According to r2SCAN+rVV10, a Ga(111)/CaTa4O11(10-12) stack (remark: this method failed a lab check: work of separation) has a work of separation of 0.98 J/m².
At the HSE06 level, the Cl(O)-Hf(Al) complex in α-aluminum(III) oxide (R-3c, rhombohedral) shows a net magnetic moment of the defect with charge +2 of 0 Bohr magnetons and a net magnetic moment of the defect with charge +1 of 1 Bohr magnetons.
At the r2SCAN+rVV10 level, ordered AgSn0.5Ge0.5Te2 (Fmm2, orthorhombic) shows a stiffness coefficient c55 of 15.0 GPa.
At the r2SCAN shifted to the HSE06 gap level, BaFeAsF (P4/nmm) shows a zero-frequency electronic refractive index of 2.77, an electronic contribution to the dielectric constant of 7.74, a refractive index at 589 nm of 3.24, a static electronic birefringence of 0.666, a birefringence (λ = 589 nm) of 0.971 and an optical absorption edge at 1 μm⁻¹ (direct transitions only) of 1.73 eV.